* rutile GeO2 in P42/mnm, As on Ge's site next to N on O's site, charge +1, spin 1/2, about Cs symmetry, nucleus: Ge with 5 O at 1.86 to 1.88 Å and 1 N at 1.97 Å, 1.97 Å from the atom with the most spin: PBEsol on HSE06 geometries (remark: the isotropic part lacks core polarization) ⁷³Ge isotropic HF parameter a 10.7 MHz, anisotropic ⁷³Ge hyperfine coupling constant b (A∥ = a + 2b) 0.29 MHz